Q: What does GGA-PBEsol give for orthorhombic RuW2C2N (Amm2, #38)?
A: The V/N is 10.0 A^3/atom.